GaTa2C MAX phase (space group P6_3/mmc, #194), -2.4% biaxial strain in the (0001) plane / r2SCAN meta-GGA / volume per atom: 13.8 Å3/atom
Sn2Pb3BeTe6 (space group C2/m, #12) / PET-OMAD-S (machine-learned potential) / Voigt–Reuss–Hill shear modulus: 17.36 GPa / Young's modulus E in the Hill approximation: 44.64 GPa / Poisson's ratio (Hill): 0.285 / longitudinal wave speed c_L in a polycrystal: 2.774 km/s / transverse sound velocity v_t of the polycrystalline aggregate: 1.520 km/s / Debye temperature from elastic constants: 162.2 K
ScMnCuPt (space group F-43m) / r2SCAN meta-GGA / mean density of states in a window of roughly ±0.2 eV centred on E_F: 0.529 states/eV per atom / average v_F: 6.136 10⁵ m/s / near-E_F spin polarization: -4.73 % / largest local spin magnetic moment μ_spin: 4.223 μ_B
Fe6Mo2CrSi3 (space group Immm, #71) / GGA-PBEsol / magnetic moment per atom: 0.45 μB per atom
Sn2Mn3VC2 (space group P3m1, #156), on the lattice of VMn3Ga2C2 / GGA-PBEsol (remark: doubtful) / magnetic moment per atom: 0.26 μB per atom
Rh7Ir (space group Fm-3m, #225) / r2SCAN+SOC / E_f: -0.01 eV/atom
TaTiGe (space group P4/nmm, #129) / r2SCAN meta-GGA / E_f: -0.47 eV/atom
Zn3Al (space group P-6m2) / DFT-LDA / mean density of states in a window of roughly ±0.2 eV centred on E_F: 0.369 states/eV per atom